DFT results

Formula & Space group & Case & Functional & Result & expt. \\
\hline
FrTlInCl3 & Cmmm & - & DD-PBE0 & calculated band gap 4.1 eV & - \\
HgBe$_{2}$S$_{2}$Se & R3m & - & HISS+SOC & calculated band gap 1.6 eV & - \\
silicon carbide & P$\bar{6}$m2 & -3% uniaxial strain along [0001], other dimensions held & evGW0@r2SCAN & calculated E$_{g}$ (direct) 2.732 eV & unstrained SiC (cubic, F-43m): smallest direct gap 6.0 eV (300 K) \\
A15 V$_{3}$Pd & - & - & BEEF-vdW & ΔE$_{f}$ -0.1 eV atom⁻¹ & - \\